Compound & Space group & Case & Method & Remark & Result & measured \\
\hline
Cu$_{3}$Pt$_{3}$Co & Imm2 & +1.5% biaxial strain parallel to (001) & EAM (force field) & - & strain energy E$_{s}$ 4.762 meV/atom; mean biaxial stress (tension positive) 3.931 GPa & - \\
ZrTiP2Cl2 & - & sheet & DFT-PBE & - & length of lattice vector a 3.595 Å; lattice parameter b 5.056 Å; mean nearest-neighbour (NN) spacing 2.516 Å; thickness d from the bottommost to the topmost atom 5.415 Å; minimum distance from Ti to its nearest neighbors 2.479 Å; longest Ti bond length in the first coordination shell 2.528 Å & - \\
GaAgSSe & Pm & - & DFT-PBEsol & doubtful & length of lattice vector a 3.856 Å; mean nearest-neighbour (NN) spacing 2.510 Å & - \\
NaK$_{2}$Cl$_{3}$ & I4/mmm & -1% biaxial strain parallel to (001) & DFT-PBE & - & length of lattice vector a 4.338 Å; c-axis length 18.39 Å; volumetric mass density 1.992 g/cc; mean nearest-neighbour (NN) spacing 2.980 Å; minimum distance from Na to its nearest neighbors 2.913 Å; longest Na bond length in the first coordination shell 3.067 Å & - \\
NbZr$_{3}$O$_{8}$ & Amm2 & - & SevenNet-l3i5 (machine-learned potential) & - & modulus of rigidity (Hill average) 46.68 GPa; VRH Young's modulus 128.0 GPa; VRH Poisson's ratio 0.371; polycrystalline longitudinal sound velocity 6.201 km s⁻¹; transverse acoustic velocity v$_{T}$ in polycrystalline form 2.812 km s⁻¹; elastic Debye temperature θ$_{D}$ 417.1 K & - \\
GaAg$_{2}$LuO$_{4}$ & C2/m & - & SevenNet-0 (machine-learned potential) & - & softest optical mode frequency at q = 0 (negative if unstable) 61.32 cm^-1 & - \\
Cu3Sn & P63/mmc & -2% biaxial strain in the (0001) plane & DFT (LDA) & - & length of lattice vector a 5.323 Å; c-axis length 4.271 Å; volumetric mass density 9.803 g/cc; mean nearest-neighbour (NN) spacing 2.553 Å; minimum distance from Cu to its nearest neighbors 2.516 Å; longest Cu bond length in the first coordination shell 2.807 Å & unstrained Cu3Sn (phase not stated): density 8.9 g/cm³ (298 K) \\
monoclinic YLiO$_{2}$ & - & +1.2% biaxial strain parallel to (001) & DFT-PBE & - & strain energy E$_{s}$ 1.748 meV/atom; mean biaxial stress (tension positive) 1.966 GPa & - \\
TaScBa$_{2}$O$_{6}$ & Amm2 & - & DFT-PBE & - & longest O bond length in the first coordination shell 2.205 Å & - \\
W4SSe7 & P3m1 & +0.8% biaxial strain in the (0001) plane & PBE0@PBE & - & computed E$_{gap}$ 1.91 eV & - \\
TiGe & Fm$\bar{3}$m & - & DFT-PBE & - & average DOS within approximately ±0.2 eV of the Fermi level 0.320 states/eV per atom; mean carrier speed at the Fermi energy 3.497 10⁵ m/s & - \\
Si$_{4}$Ge$_{3}$C & P$\bar{4}$3m & - & DFT (LDA) & - & formation enthalpy 0.20 eV/atom & - \\
In3AlAs3Sb & R3m & - & DFT-PBEsol & - & formation enthalpy -0.16 eV/atom & - \\
AlB2-type YB2 & P6/mmm & - & PET-OMat-S (machine-learned potential) & - & second-order elastic constant C$_{44}$ 163.5 GPa; VRH Poisson's ratio 0.130; polycrystalline longitudinal sound velocity 8.271 km s⁻¹; transverse acoustic velocity v$_{T}$ in polycrystalline form 5.395 km s⁻¹; elastic Debye temperature θ$_{D}$ 767.2 K & - \\
K$_{3}$HI$_{2}$ & P4/mmm & - & HSE06@PBE & - & computed minimum direct energy gap 4.551 eV & - \\
ordered Hf$_{0.5}$Ti$_{0.5}$N & P4/mmm & - & DFT-PBEsol & - & length of lattice vector a 3.094 Å; c-axis length 4.366 Å; volumetric mass density 10.11 g/cc; mean nearest-neighbour (NN) spacing 2.183 Å & - \\